Calculations on an extra Hf atom in amorphous Hf41Si11N48 (relaxed from the largest voids, mean over sites) with r2SCAN (remark: not checked against measurements; a learned potential made the glass) yield an incorporation energy with respect to bulk Hf of 0.21 eV.
Calculations on an Os_Ni center in Ni2Al3 (#164) (chemical-potential range limited by precipitation of the pure elements or by vacancies forming spontaneously, without other compounds as competing phases) with r2SCAN (remark: not checked against measurements) yield an Os impurity formation energy in the Ni-rich limit, referenced to bulk Os of 0.97 eV and an Os impurity formation energy in the Al-rich limit, referenced to bulk Os of -0.62 eV.
With optB86b-vdW on r²SCAN geometries, we obtain for a Na_i center in Mo2C (#60) (remark: not checked against measurements) a heat of solution of Na from bulk sodium of 6.42 eV.
With r2SCAN, we obtain for a Pt_Ta center in Ta5N6 (#193) (lowest-energy inequivalent site) (remark: not checked against measurements; the ideal crystal is unstable in this method) a solution energy of Pt relative to bulk Pt and bulk Ta of 4.39 eV.
With optB86b-vdW on r²SCAN geometries, we obtain for a W_Zr center in ZrC (#225) (chemical-potential range limited by precipitation of the pure elements or by vacancies forming spontaneously, without other compounds as competing phases) (remark: not checked against measurements) a W impurity formation energy in the Zr-rich limit, referenced to bulk W of 0.90 eV and a W impurity formation energy in the C-rich limit, referenced to bulk W of -0.29 eV.
With RPBE on r²SCAN geometries, we obtain for Os on C's site in Ta2C (P-3m1) (remark: not checked against measurements) a solution energy of Os relative to bulk Os and diamond of 7.33 eV.
Calculations on W on V's site in V2AlC (P63/mmc) with RPBE on r²SCAN geometries (remark: not checked against measurements) yield a solution energy of W relative to bulk W and bulk V of 0.78 eV.
With RPBE on rescaled r²SCAN geometries, we obtain for an O_i center in TaSi2 (#180) (minimum-energy position, for H2O decomposing to dissolved O and free H2) (remark: not checked against measurements) a heat of solution without zero-point correction of 2.77 eV and an impurity solution energy after r2SCAN zero-point correction of 2.56 eV.
Calculations on an extra Nb atom in hydrogenated amorphous silicon carbonitride (SiCN:H) with 39% H (charge +1, Fermi level at mid-gap, mean over cells' lowest sites) with HSE06 on r²SCAN geometries (remark: not checked against measurements; the glass is a bond-switching model) yield an insertion energy relative to an isolated Nb atom of -3.70 eV.
Calculations on a Rh_Au center in AuAl2 (#225) with r2SCAN (remark: not checked against measurements) yield a solution energy of Rh relative to bulk Rh and bulk Au of -0.85 eV.
Calculations on a Ta_Pt center in PtAl2 (#225) with RPBE on r²SCAN geometries (remark: not checked against measurements) yield a solution energy of Ta relative to bulk Ta and bulk Pt of 4.84 eV.
Calculations on a Cu_i center in NbSi2 (#180) with r2SCAN (remark: not checked against measurements) yield a heat of solution of Cu from bulk copper of 2.09 eV.
Calculations on a He_i center in NbAl3 (#139) (He(g) → He at the minimum-energy site, 5 Al in its coordination shell) with r²SCAN+rVV10 on rescaled r²SCAN geometries (remark: not checked against measurements) yield a heat of solution without zero-point correction of 3.88 eV and an impurity solution energy after r2SCAN zero-point correction of 3.99 eV.
With PBEsol on r²SCAN geometries, we obtain for a Ca_Cu center in Cu (#225) (remark: not checked against measurements) a heat of solution of Ca from bulk calcium of 1.33 eV.
Calculations on a Ga_i center in ZrN (#225) with PBEsol on r²SCAN geometries (remark: not checked against measurements; it pushes an atom of N off its site) yield a heat of solution of Ga from bulk gallium of 8.26 eV.
Calculations on a Cd_W center in W (#223) (lowest-energy inequivalent site) with r2SCAN (remark: not checked against measurements) yield a heat of solution of Cd from bulk cadmium of 2.41 eV.
With PBEsol on r²SCAN geometries, we obtain for a Na_i center in IrO2 (#136) (remark: not checked against measurements) a heat of solution of Na from bulk sodium of 1.53 eV.
Calculations on Hf on Si's site in Ti3SiC2 (P63/mmc) with RPBE on r²SCAN geometries (remark: not checked against measurements) yield a solution energy of Hf relative to bulk Hf and bulk Si of 1.65 eV.
With DD-PBE0 on r²SCAN geometries, we obtain for Ta interstitial in a-SiO2 (q = 0, ensemble mean over amorphous models, lowest-energy site in each) (remark: not checked against measurements; a learned potential made the glass) an insertion energy relative to an isolated Ta atom of -3.42 eV.
Calculations on a Sc_Rh center in RhAl (#221) with RPBE on r²SCAN geometries (remark: not checked against measurements; may not be converged with the cell's size) yield a solution energy of Sc relative to bulk Sc and bulk Rh of 2.34 eV.
Calculations on an Os_Ta center in Ta4N5 (#87) (chemical-potential range limited by precipitation of the pure elements or by vacancies forming spontaneously, without other compounds as competing phases) with RPBE on r²SCAN geometries (remark: not checked against measurements) yield an Os impurity formation energy in the Ta-rich limit, referenced to bulk Os of 4.52 eV and an Os impurity formation energy in the N-rich limit, referenced to bulk Os of 2.76 eV.
With optB86b-vdW on r²SCAN geometries, we obtain for a Pd_Os center in OsAl (#221) (remark: not checked against measurements) a solution energy of Pd relative to bulk Pd and bulk Os of -1.16 eV.
With optB86b-vdW on r²SCAN geometries, we obtain for a vanadium dopant on a Mo site in Mo3Si (#223) (remark: not checked against measurements) a solution energy of V relative to bulk V and bulk Mo of -0.53 eV.
Calculations on Re interstitial in a-Ni60Nb40 (optimized from starting points in the largest free-volume pockets, avg. over sites) with r2SCAN (remark: not checked against measurements; a learned potential made the glass) yield an incorporation energy with respect to bulk Re of 0.48 eV and a solution energy at the saddle point of the lowest-barrier hop, relative to bulk Re of 2.18 eV.